{"formula": "rhombohedral BaNi4O8", "sg": "No. 166", "case": "Bi substituting for Ni (Bi_Ni) (site 1 of 2), 6.25% Bi", "xc": "HSE06", "net μ_spin per cell [μB]": 9, "largest local magnetic moment (spin contribution) [μB]": 0.883}
{"formula": "rhombohedral C2LiLuO6", "sg": "No. 148", "case": "Cd substituting for Lu (Cd_Lu), 1 in 4", "xc": "r²SCAN+rVV10", "net μ_spin per cell [μB]": 1, "largest local magnetic moment (spin contribution) [μB]": 0.059}
{"formula": "cubic O3W", "sg": "No. 221", "case": "Pt substituting for W (Pt_W), 25% Pt", "xc": "LDA", "net μ_spin per cell [μB]": 1.996, "largest local magnetic moment (spin contribution) [μB]": 0.477}
{"formula": "LiSr4Fe3O12", "sg": "Im-3m", "case": "neutral O vacancy (next to 2 Fe), 40-atom cell", "xc": "LDA", "remark": "doubtful", "net μ_spin per cell [μB]": 20.36}
{"formula": "orthorhombic AlCl4Cs", "sg": "No. 62", "case": "neutral missing Al atom (V_Al), 24-atom cell", "xc": "LDA", "net μ_spin per cell [μB]": 1.002, "largest local magnetic moment (spin contribution) [μB]": 0.365}
{"formula": "trigonal Mn3Nb6O11", "sg": "No. 164", "case": "neutral missing O atom (V_O) (next to 4 Nb), 40-atom cell", "xc": "r2SCAN", "remark": "not the ground state; doubtful: the moment doesn't fit the electron count, so bands are partly filled on this k-mesh", "net μ_spin per cell [μB]": 29.88, "largest local magnetic moment (spin contribution) [μB]": 4.339}
{"formula": "orthorhombic SeV", "sg": "No. 63", "case": "Mo substituting for vanadium (Mo_V), 1 in 16", "xc": "r2SCAN", "net μ_spin per cell [μB]": 1, "largest local magnetic moment (spin contribution) [μB]": 2.494}
{"formula": "cubic AuBa2O6Sc", "sg": "No. 225", "case": "F substituting for O (F_O), 1 in 24", "xc": "mBEEF", "net μ_spin per cell [μB]": 1, "largest local magnetic moment (spin contribution) [μB]": 0.402}
{"formula": "cubic N12P6SeZn4", "sg": "No. 217", "case": "neutral antisite Se on the P sublattice (Se_P), 46-atom cell", "xc": "LMBJ", "net μ_spin per cell [μB]": 1, "largest local magnetic moment (spin contribution) [μB]": 0.161}
{"formula": "trigonal LiSe2TlZn", "sg": "No. 156", "case": "Sb substituting for Se (Sb_Se) (next to 1 Li and 3 Zn), 1 in 12", "xc": "rVV10", "remark": "doubtful", "net μ_spin per cell [μB]": 0.351, "largest local magnetic moment (spin contribution) [μB]": 0.061}
{"formula": "LiBa4Ta3O12", "sg": "Im-3m", "case": "neutral Ba vacancy, 40-atom cell", "xc": "r2SCAN", "net μ_spin per cell [μB]": 2, "largest local magnetic moment (spin contribution) [μB]": 0.174}
{"formula": "orthorhombic NbO4Sc", "sg": "No. 30", "case": "Mo substituting for Nb (Mo_Nb), 1 in 4", "xc": "AM05", "net μ_spin per cell [μB]": 1, "largest local magnetic moment (spin contribution) [μB]": 0.727}
{"formula": "Fe3Se4", "sg": "R-3", "case": "S substituting for Se (4-fold site), 1 in 16", "xc": "HSE06", "net μ_spin per cell [μB]": 28, "largest local magnetic moment (spin contribution) [μB]": 2.777}
{"formula": "monoclinic Cd4Se3Te", "sg": "No. 7", "case": "Sb substituting for Se (Sb_Se) (site 1 of 3), 1 in 12", "xc": "LDA", "remark": "doubtful", "net μ_spin per cell [μB]": 0.006, "largest local magnetic moment (spin contribution) [μB]": 0.001}
{"formula": "ZrTaN3", "sg": "Pnma", "case": "Ge substituting for Ta, 1 in 8", "xc": "r²SCAN+D3(BJ)-ATM", "net μ_spin per cell [μB]": 0.999, "largest local magnetic moment (spin contribution) [μB]": 0.602}
{"formula": "TlCuBiCl6", "sg": "C2", "case": "neutral O interstitial, 27-atom cell", "xc": "EV93", "net μ_spin per cell [μB]": 2.998, "largest local magnetic moment (spin contribution) [μB]": 0.537}
{"formula": "Hf3S3Se2Te", "case": "neutral missing S atom (V_S) in a sheet, 36-atom cell", "xc": "PBEsol", "remark": "doubtful", "net μ_spin per cell [μB]": 0.393, "largest local magnetic moment (spin contribution) [μB]": 0.024}
{"formula": "monoclinic Al3In2P5", "sg": "No. 8", "case": "neutral missing P atom (V_P) (site 3 of 5), 30-atom cell", "xc": "PBEsol+D3", "remark": "doubtful", "net μ_spin per cell [μB]": 0.216, "largest local magnetic moment (spin contribution) [μB]": 0.043}
{"formula": "hexagonal CrO2Sn", "sg": "No. 194", "case": "neutral missing Sn atom (V_Sn), 32-atom cell", "xc": "LDA", "net μ_spin per cell [μB]": 23.1, "largest local magnetic moment (spin contribution) [μB]": 3.009}
{"formula": "cubic Pt5Pu", "sg": "No. 216", "case": "Au substituting for Pt (Au_Pt) (6-fold site), 1 in 20", "xc": "LDA", "remark": "not the ground state; doubtful", "net μ_spin per cell [μB]": 15.73}
{"formula": "ilmenite-type Cl3MnNa", "case": "neutral missing Na atom (V_Na), 30-atom cell", "xc": "PBEsol", "net μ_spin per cell [μB]": 29, "largest local magnetic moment (spin contribution) [μB]": 4.274}
{"formula": "trigonal Al2As6BGa3", "sg": "No. 156", "case": "Ge substituting for Al (Ge_Al) (site 1 of 2), 1 in 6", "xc": "PBEsol", "remark": "doubtful", "net μ_spin per cell [μB]": 0.353, "largest local magnetic moment (spin contribution) [μB]": 0.039}
{"formula": "orthorhombic CuGd2RbS4", "sg": "No. 63", "case": "Lu substituting for Gd (Lu_Gd), 12.5% Lu", "xc": "PBEsol", "net μ_spin per cell [μB]": 49, "largest local magnetic moment (spin contribution) [μB]": 6.901}
{"formula": "monoclinic O6SiSnZn2", "sg": "No. 5", "case": "Bi substituting for Sn (Bi_Sn), 1 in 4", "xc": "PBEsol", "net μ_spin per cell [μB]": 0.998, "largest local magnetic moment (spin contribution) [μB]": 0.178}